First-principles data

formula, space group, system, functional, result
WNbCN, "R3m, rhombohedral", with the lattice vectors of TaNbCN, PBE, DOS near E_F (about ±0.2 eV) 0.357 states/eV per atom; ⟨v_F⟩ 6.033 10⁵ m/s
AlCo, "P4/nmm, tetragonal", -, PBE, DOS near E_F (about ±0.2 eV) 0.699 states/eV per atom; ⟨v_F⟩ 3.273 10⁵ m/s; near-E_F spin polarization -33.34 %; largest on-site spin moment 1.206 Bohr magnetons
TiCoCu2, "P4mm, tetragonal", -, PBEsol, N(E_F) 0.473 states/eV per atom
Na6ZnSn2, "C2/m, monoclinic", -, r2SCAN, formation energy per atom -0.2 eV atom⁻¹
MgScSe2I, I-4m2, -, optB86b-vdW, lowest Γ-point phonon frequency excluding acoustic modes (imaginary reported as negative) 35.32 cm⁻¹
AgNaO, P4/nmm, -, MACE-MPA-0 (machine-learned potential), formation energy per atom -0.6 eV atom⁻¹
IrPtAl2, "P4/mmm, tetragonal", with the lattice vectors of CoPtAl2, RPBE, DOS near E_F (about ±0.2 eV) 0.483 states/eV per atom; ⟨v_F⟩ 4.348 10⁵ m/s
GaAl2, "P-3m1, trigonal", uniaxially strained by +3% along [0001], PBE, V/N 17 Å^3/atom
W3Mo5N8, P-6m2, -, MACE-MPA-0 (machine-learned potential), V/N 10 Å^3/atom
Fe3In, "Pm-3m, cubic", -, PBEsol, V/N 13 Å^3/atom
CsCaBr2I, "Pmma, orthorhombic", -, MACE-MPA-0 (machine-learned potential), formation energy per atom -2.0 eV atom⁻¹
Ni3Au3InSn, "Pmm2, orthorhombic", -, LDA, net magnetic moment μ 0.1 Bohr magnetons per atom